Simulation summary

1. Sn4Bi2P (space group R-3m), (10-11) surface, 3.7 Å film: HSE06 electron work function 4.26 eV
2. Th2Pd2In (space group P4/mbm), (100) surface, 15.6 Å film: r²SCAN mean nearest-neighbour distance 2.905 angstrom, film thickness t from the outermost nuclear positions 14.10 angstrom, separation of the closest pair of atoms 2.803 angstrom
3. Sr2Pd4SnSb3 (space group P-4m2), neutral point defect O_i, 30-atom cell, from the pure elements: HSE06 (remark: doubtful: it includes the strain energy of another functional's geometry) E_f -1.74 eV
4. (10-10) Rb2LiCrBr6 surface (space group P-3m1), 18.9 Å film: GGA-PBEsol specific surface energy 0.10 J m⁻²